Within PBEsol, perovskite KMgF3 (No. 221) is found to have a calculated E_g of 7.11 eV.